DFT results

DFT-r2SCAN gives CeIrPtSi2 in P4/nmm a sizes of spin moments (with spin-orbit coupling, Ce) of 0.77 μB.